{"formula": "tetragonal ZrCrP", "sg": "P4/nmm, #129", "xc": "r²SCAN", "magnetic moment [μB per atom]": 0.00}
{"formula": "monoclinic Ag2SnTe2Se", "sg": "Cm, #8", "xc": "HSE", "magnetic moment [μB per atom]": 0.00}
{"formula": "hexagonal CsLu2AuO4", "sg": "P-6m2, #187", "xc": "HSE", "magnetic moment [μB per atom]": 0.00}
{"formula": "YbCuTeF", "sg": "P4/nmm", "xc": "r²SCAN", "magnetic moment [μB per atom]": 0.00}
{"formula": "orthorhombic CoF3", "sg": "Ccce, #68", "xc": "r²SCAN+U", "magnetic moment [μB per atom]": 0.00}
{"formula": "cubic VNiGa", "sg": "F-43m, #216", "xc": "r²SCAN", "magnetic moment [μB per atom]": 0.00}
{"formula": "Fe3Pt", "sg": "Fm-3m", "xc": "GGA-PBE", "magnetic moment [μB per atom]": 2.22, "experiment": "Fe3Pt (Cu3Au (L1_2) type, ordered, Pm-3m): saturation moment per atom = 2.2 μB (extrapolated to 0 K, magnetization)"}
{"formula": "cubic Ba2BiNiO6", "sg": "Fm-3m, #225", "xc": "r²SCAN+U", "magnetic moment [μB per atom]": 0.10}